| Compound | Space group | Case | Functional | Remark | Result |
|---|---|---|---|---|---|
| Si(100)-(2×1), with one H on each dimer atom | - | reaction Ge2H6 → GeH2(GeH3)* + H* (opening one of the surface's Si-Si bonds), 1.18 nm² cell | HSE06-D3(BJ)//r2SCAN+rVV10 | not checked against measurements | reaction energy (from the separated reactants to the adsorbed products) -0.68 eV |
| MoP | P-6m2, No. 187 | freestanding 0.8-nm-thick (0001)-oriented thin film, 5 atomic layers, both faces Mo-terminated, with 5.5 N atoms/nm² adsorbed in an ordered layer on the top face, 300 K, current along [1-100] | RPBE on rescaled r2SCAN geometries | not checked against measurements | ballistic conductance per width (Fermi level shifted by -0.2 eV) 6.35 G₀/nm; ballistic conductance per width (Fermi level shifted by -0.1 eV) 5.64 G₀/nm; ballistic conductance per width (Fermi level shifted by +0.1 eV) 4.85 G₀/nm; ballistic conductance per width (Fermi level shifted by +0.2 eV) 5.33 G₀/nm |
| gaseous Co(NO)(SMe2) | - | name: (dimethyl sulfide)(nitrosyl)cobalt | ωB97M-V//ωB97X-D3(BJ) | not checked against measurements; spin-contaminated; a ground state's spin is unsure | adiabatic ionization energy 6.06 eV |
| amorphous InGaZnO4 with a low mass density of 4.75 g cm⁻³ | - | Ga atom (neighbours O at 1.81, 1.83, 1.86 and 1.94 Å; nearest metal Zn at 2.90 Å; 2.38 Å from the defect) at interstitial H (charge +1; as a hydroxyl; nearest metals Ga at 2.4 Å, Ga at 2.6 Å, Zn at 2.7 Å, Zn at 2.9 Å and In at 3.2 Å) | r²SCAN | such values missed their lab check; a learned potential made the glass | quadrupole coupling C_Q of ⁷¹Ga 20.8 MHz; field-gradient asymmetry η 0.22 |
| fluorinated anatase TiO2(101) surface bearing 10.3 F per nm² | - | reaction Ti* + 4 F* + 3 Hhfac(g) → Ti vacancy + TiF(hfac)3(g) + 3 HF(g) at a top Ti atom (originally bonded to 4 O and 2 F), 1.16 nm² cell | r2SCAN+rVV10 | this method missed its lab check on which materials etch; the last uptake includes an O atom's return to its site | overall reaction energy per atom removed 3.99 eV |
| bixbyite In2O3 | Ia-3, No. 206 | N_i | r2SCAN with HSE06 band edges | a lower state may be missing; the host's gap may be too narrow | transition level above valence band (+2/+1) 1.80 eV; transition level below conduction band (+2/+1) 0.80 eV; transition level above valence band (+1/0) 2.22 eV; transition level below conduction band (+1/0) 0.39 eV |
| CaSi | Cmcm | 0.2 at.% excess Ca | PBEsol + transition-state theory with r2SCAN vibrations | the same calculation in r2SCAN missed its lab check on diffusion in compounds; a lower path may exist | Arrhenius activation energy at 300 °C of the net-transport (not tracer) diffusivity of Si (along b) 3.09 eV; log10 of the net-transport (not tracer) diffusivity of Si in cm²/s at 100 °C (along b) -43.5; log10 of the net-transport (not tracer) diffusivity of Si in cm²/s at 300 °C (along b) -28.8; log10 of the net-transport (not tracer) diffusivity of Si in cm²/s at 400 °C (along b) -24.8 |
| isolated neutral V–Se diatomic system | - | lowest electronic state found, relative to the separate atoms | scalar-relativistic LDA | not checked against measurements | interaction energy (0.6 Å apart) 721.5 eV; interaction energy (0.7 Å apart) 436.8 eV; interaction energy (0.8 Å apart) 273.4 eV; interaction energy (0.9 Å apart) 171.1 eV; interaction energy (1 Å apart) 106.9 eV; interaction energy (1.1 Å apart) 66.90 eV |